Al at the Σ7 (321)[-111] symmetric tilt grain boundary in bcc Mo (substituting for Mo, 5.38 solute atoms per nm²) was studied in r2SCAN (remark: the solute changed the boundary's structure), where its shortest Al-Mo contact equals 2.51 Å, its d_min(Al-Al) equals 2.73 Å and its expansion normal to the boundary relative to the clean boundary equals -0.13 Å.